polar orthorhombic (Pca21) Hf0.5Zr0.5O2 with Ce on 6.25% of the cation sites, (001) film at -3% biaxial strain, one quasi-random Hf15Zr15Ce2O64 cell, uniform polarization reversal with the polar and spacer layers swapping roles
functional: r2SCAN+rVV10
remark: not checked against measurements
activation barrier for ferroelectric switching: 53.2 meV per formula unit
reaction energy of polarization switching, E_final − E_initial, without dopant rearrangement: -0.8 meV per formula unit
c-axis spontaneous polarization, half the polarization change on switching: 60.5 μC/cm2

wurtzite AlN with La on 4.17% of the cation sites, stress-free, one quasi-random Al46La2N48 cell, lowest unconstrained path found for polarization reversal in 48 formula units
functional: r2SCAN+rVV10
remark: not checked against measurements
activation barrier for ferroelectric switching: 80.0 meV per formula unit

w-AlN:La with La at 25% of cation sites, filling adjacent (0001) cation layers successively, stress-free, Al36La12N48 cell, lowest unconstrained path found for polarization reversal in 48 formula units
functional: HSE06 on r2SCAN+rVV10 geometries
remark: not checked against measurements; the path passes a structure below both polar states
activation barrier for ferroelectric switching: 79.0 meV per formula unit

polar orthorhombic (Pca21) Hf0.5Zr0.5O2 with W on 12.5% of the cation sites and compensating vacancies on 6.25% of the cation sites, stress-free, one quasi-random Zr14Hf12W4O64 cell, uniform polarization reversal through the tetragonal structure
functional: r2SCAN+rVV10
remark: not checked against measurements; the polar phase is strongly distorted; the tetragonal structure is distorted
activation barrier for ferroelectric switching: 68.1 meV per formula unit
reaction energy of polarization switching, E_final − E_initial, without dopant rearrangement: 24.1 meV per formula unit
c-axis spontaneous polarization, half the polarization change on switching: 37.7 μC/cm2

polar orthorhombic (Pca21) ZrO2 with Al on 3.12% of the cation sites, Y on 3.12% of the cation sites and compensating vacancies on 1.56% of the O sites, stress-free, one quasi-random Zr30AlYO63 cell, uniform polarization reversal through the tetragonal structure
functional: PBEsol
remark: not checked against measurements
activation barrier for ferroelectric switching: 24.4 meV per formula unit
reaction energy of polarization switching, E_final − E_initial, without dopant rearrangement: 9.0 meV per formula unit
c-axis spontaneous polarization, half the polarization change on switching: 47.5 μC/cm2

polar orthorhombic (Pca21) HfO2 with Y on 12.5% of the cation sites and Nb on 12.5% of the cation sites, stress-free, one quasi-random Hf24Y4Nb4O64 cell, uniform polarization reversal with the polar and spacer layers swapping roles
functional: r2SCAN+rVV10
remark: not checked against measurements; another path to the same state is lower
activation barrier for ferroelectric switching: 70.5 meV per formula unit

Pca2₁ ZrO2 with 9.38% Mn on cation sites, compensated by vacancies on 4.69% of O sites, stress-free, one quasi-random Zr29Mn3O61 cell, uniform polarization reversal through the tetragonal structure
functional: HSE06 on r2SCAN+rVV10 geometries
remark: not checked against measurements; a more distorted form of the stress-free polar phase is lower; probably an upper bound; an electronic state is unsure; the tetragonal structure is no minimum here, so the path may pass by others
activation barrier for ferroelectric switching: 15.0 meV per formula unit

Pca2₁ ZrO2 with 3.12% Mn on cation sites, compensated by vacancies on 1.56% of O sites, stress-free, one quasi-random Zr31MnO63 cell, uniform polarization reversal with the polar and spacer layers swapping roles
functional: HSE06 on r2SCAN+rVV10 geometries
remark: not checked against measurements
activation barrier for ferroelectric switching: 39.8 meV per formula unit

wurtzite Al0.75Sc0.25N with Y on 8.33% of the cation sites, stress-free, one quasi-random Al32Sc12Y4N48 cell, uniform polarization reversal through the layered hexagonal structure
functional: r2SCAN
remark: not checked against measurements
activation barrier for ferroelectric switching: 133.8 meV per formula unit
reaction energy of polarization switching, E_final − E_initial, without dopant rearrangement: 14.1 meV per formula unit

wurtzite AlN with Yb on 16.7% of the cation sites, stress-free, one quasi-random Al40Yb8N48 cell, lowest unconstrained path found for polarization reversal in 48 formula units
functional: LDA
remark: not checked against measurements
activation barrier for ferroelectric switching: 74.9 meV per formula unit

wurtzite Al0.67Sc0.33N doped with 8.33% B on the cation sites, stress-free, one quasi-random Al28Sc16B4N48 cell, lowest unconstrained path found for polarization reversal in 48 formula units
functional: PBEsol
remark: not checked against measurements
activation barrier for ferroelectric switching: 49.1 meV per formula unit

wurtzite GaN doped with 33.3% In on the cation sites, stress-free, one quasi-random Ga32In16N48 cell, lowest unconstrained path found for polarization reversal in 48 formula units
functional: HSE06 on r2SCAN+rVV10 geometries
remark: not checked against measurements
activation barrier for ferroelectric switching: 104.0 meV per formula unit